Computed values

formula & space group & case & method & ²⁷Al nuclear quadrupole coupling constant (NQCC) [MHz] & quadrupole asymmetry parameter & site spin magnetisation (Voronoi-cell integration) [electrons] & s-orbital spin population in the atom's PAW sphere [electrons] & p-projected spin magnetization within the atom's PAW sphere [electrons] & d-orbital spin population in the atom's PAW sphere [electrons] \\
\hline
wurtzite AlN & P63mc & Si on Al's site next to a vacancy of Al, charge 0, spin 1, about C1 symmetry, nucleus: Al with 4 N at 1.87 to 1.89 Å, 3.79 Å from the atom with the most spin, mean of 2 alike & HSE06 & 3.11 & 0.66 & 0.000 & -0.003 & -0.005 & 0.004 \\